DFT results

1. Ni₇Cu₂ (space group #162), under 8 GPa pressure: PBEsol+DMFT max. long-lived d moment (PM state) 0.296 μ_B, largest instantaneous d-shell magnetic moment 1.021 μ_B, QP mass enhancement 2.101
2. Co₂PdFe₉ (space group #123): PBEsol+DMFT max. long-lived d moment (PM state) 2.208 μ_B, largest instantaneous d-shell magnetic moment 2.565 μ_B
3. Ru₃Pd₃Al₅Sn (space group #35): PBEsol+DMFT max. long-lived d moment (PM state) 0.010 μ_B, largest instantaneous d-shell magnetic moment 1.370 μ_B, QP mass enhancement 1.050
4. Mn₂TiS₄ (space group #8), (001) in-plane biaxial strain of +0.8%: PBEsol+DMFT max. long-lived d moment (PM state) 4.354 μ_B, largest instantaneous d-shell magnetic moment 4.416 μ_B
5. NaRuFeP₂ (space group #22), chemically ordered, F222: PBEsol+DMFT max. long-lived d moment (PM state) 0.313 μ_B, largest instantaneous d-shell magnetic moment 1.715 μ_B, QP mass enhancement 1.302
6. Co₄Cu (space group #87): PBEsol+DMFT max. long-lived d moment (PM state) 0.952 μ_B, largest instantaneous d-shell magnetic moment 1.654 μ_B, QP mass enhancement 2.691
7. GdVO₃ (space group #221), constrained to the PrVO₃ lattice: PBEsol+DMFT max. long-lived d moment (PM state) 1.458 μ_B, largest instantaneous d-shell magnetic moment 1.998 μ_B, QP mass enhancement 3.695
8. TiTaO₄ (space group #14): PBEsol+DMFT max. long-lived d moment (PM state) 0.885 μ_B, largest instantaneous d-shell magnetic moment 1.335 μ_B